First-principles data

Calculations on a free-standing (001) film of 6 cation layers cut from polar orthorhombic (Pca21) HfO2 (polar axis c, 1×2 cell, with 2 × (OH⁻ added on the positive face and H⁺ added on the negative face), doped with 2 Lu for Hf and 1 O vacancy per 52 Å² cell, dopants in the outermost cation layer at the polarization's negative face) with one-shot HSE06 on r²SCAN+rVV10 orbitals and geometries (remark: not checked against measurements) yield a ΔE_sol for host + bixbyite Lu₂O₃ → Lu-doped host + monoclinic HfO₂ of -0.284 eV per Lu.
Calculations on a Pca2_1 Hf₀.₅Zr₀.₅O₂ (001) slab in vacuum (6 cation layers) (polar axis c, Hf and Zr in alternate planes, 1×2 cell, with 2 × (OH⁻ added on the positive face and H⁺ added on the negative face), doped with 2 Lu for Hf and 1 O vacancy per 53 Å² cell, dopants in the outermost cation layer at the polarization's negative face) with r²SCAN+rVV10 (remark: not checked against measurements) yield a ΔE_sol for host + bixbyite Lu₂O₃ → Lu-doped host + monoclinic HfO₂ of -0.279 eV per Lu.